With r2SCAN+SOC, we obtain for Al6 Ti1 V1 (space group P4/mmm) a theoretical band gap of 0.00 eV.